Computed values

Task: estimate the r²SCAN with semicore states result for an O atom (bonded to 3 In and 1 Zn at 2.02 to 2.20 Å) in amorphous ternary oxide containing indium and zinc in a mole ratio of 1 to 1 (no defects, quench #4) (remark: such values missed their lab check; a learned potential made the glass).
Answer: quadrupole coupling C_Q of ¹⁷O -1.31 MHz

Task: estimate the HSE result for a Nb atom occupying a Hf lattice site in monoclinic HfO2 (charge -1, spin 1, about C1 symmetry, nucleus: Hf with 7 O at 2.04 to 2.27 Å, 3.41 Å from the atom with the most spin, mean of 2 alike).
Answer: net spin on the atom (in its Voronoi cell) 0.008 electrons and net d spin on the atom (in its PAW sphere) 0.007 electrons

Q: What does r²SCAN ΔSCF on r²SCAN+rVV10 geometries give for a C atom (bonded to 3 H and C; C-C 1.48 Å) of intact adsorbed acetone on SiO2 (amorphous, dried, strained and exposed Si, free OH: 1.4/nm²) (adsorbed at a surface density of 0.69 × 10¹⁴ per cm²) (remark: not checked against measurements; one small patch, and a learned potential made the glass; the surface is metastable, as it has a lower form; at best metastable, as a reacted form is lower; less sure, as electrons probably drifted into a level that the hole pulls down)?
A: The core-level C 1s binding-energy shift (relative to C bonded to 3 H and C in gaseous acetone) is 1.44 eV and the final-state (screening) part of the C 1s shift (relative to C bonded to 3 H and C in gaseous acetone) is -0.65 eV.

Task: estimate the transition-state theory on optB88-vdW//r²SCAN+rVV10 result for the reaction MoO2Cl2 → MoOCl2* + O* on bare cubic TaN(100), distorted (surface cell area 1.54 nm², p = 10 Pa) (remark: r2SCAN+rVV10 missed its lab check on sticking probabilities; a higher saddle may lie on the way; a structure isn't fully relaxed; its electronic state is in doubt; other bonds change too; the ideal slab's distortion is peculiar to this cell; the product can fall back, so it assumes a further step that takes 1 s; the product is barely a minimum; the saddle may be that of another motion; with estimated vibrations).
Answer: log10 of the net rate per site in s⁻¹, ignoring competing reactions (150 °C) -13.1, log10 of the net rate per site in s⁻¹, ignoring competing reactions (250 °C) -10.6, log10 of the net rate per site in s⁻¹, ignoring competing reactions (350 °C) -8.8 and log10 of the net rate per site in s⁻¹, ignoring competing reactions (450 °C) -7.5

Q: What does r²SCAN give for MnP-type PdSi(010) under a thin melt-quenched Al2O3 layer (layer of 51 atoms per nm², mean of 2 samples, 137 Å² surface cell) (remark: a learned potential made the layer)?
A: The mean Pd-Al bond length between added atoms and the substrate is 2.75 Å, the mean Si-Al bond length between added atoms and the substrate is 2.66 Å and the mean Si-O bond length between added atoms and the substrate is 1.70 Å.

Q: What does rev-vdW-DF2 give for a single Bi adatom on Si(100)-(2×1), with one H on each dimer atom (unreacted with the surface) (remark: the same calculation in r2SCAN+rVV10 missed its lab check; rests on an intact structure that is metastable against reacting with the surface)?
A: The binding energy against the free atom (positive if bound) is 0.30 eV.

Q: What does rev-vdW-DF2//r²SCAN+rVV10 give for the etch reaction LaCl3(s) + THF(g) → LaCl3(THF)(g) of bulk LaCl3 (P63/m) (remark: only r2SCAN+rVV10 has a lab check's verdict)?
A: The overall reaction energy per atom removed is 1.92 eV.

Task: estimate the r²SCAN result for Si3Ge (space group P-4m2) in which In replaces 1.56% of the Ge atoms (1.9×10²⁰ cm⁻³) (ordered alloy, periodically repeated neutral dopants, lattice constants fixed at the undoped r2SCAN values, no SOC) (remark: not checked against measurements).
Answer: spectral weight kept by the unfolded band (at the Fermi surface) 67 %, share of the band on In (at the Fermi surface) 5.1 % and share of the band on the replaced atom before doping (at the Fermi surface) 0.6 %

Q: What does r²SCAN+SOC give for AuCu3-type Pd3Sc (remark: not checked against measurements)?
A: The product ρλ of resistivity and mean free path (constant mean free path) is 12.1 ×10⁻¹⁶ Ω m².

Task: estimate the B2GP-PLYP-D3(BJ)//ωB97X-D3(BJ) result for the reaction C2F5I(g) + e⁻ → CF2I(g) + CF3⁺(g) + 2e⁻ (parent molecule: pentafluoroiodoethane) (remark: this method's mean absolute error is over its lab check's limit).
Answer: thermochemical threshold energy at 0 K 12.81 eV

Task: estimate the r²SCAN result for interstitial H2 in amorphous Ga-Zn-O (Ga:Zn = 1:5) (EF = EC, H2 gas reference) (remark: a learned potential made the glass; not checked against measurements).
Answer: standard deviation over sites beside voids of the formation energy (charge 0, where H2 stays whole) 0.09 eV

Task: estimate the DFT-LDA result for polar orthorhombic (Pca21) Hf0.5Zr0.5O2 with C on 6.25% of the cation sites (stress-free, one quasi-random Hf15Zr15C2O64 cell, single domain, axis 1 the long one and 3 along the polarization as counted from fluorite) (remark: not checked against measurements).
Answer: elastic constant C44 77 GPa, elastic constant C55 81 GPa and elastic constant C66 111 GPa